- amorphous HfO2 with 6.7×10¹⁴ OH/cm², trimethylaluminium adsorbed, A = 1.19 nm² per cell: transition-state theory on optB88-vdW//r2SCAN+rVV10 (remark: not checked against measurements; one patch of a glass that a learned potential made) k_B T² d ln k_des/dT for molecular desorption at 250 °C 1.47 eV, log10 of the first-order rate constant for molecular desorption in s⁻¹ at 150 °C 1.6, log10 of the first-order rate constant for molecular desorption in s⁻¹ at 250 °C 5.0, log10 of the first-order rate constant for molecular desorption in s⁻¹ at 350 °C 7.3, log10 of the first-order rate constant for molecular desorption in s⁻¹ at 450 °C 8.9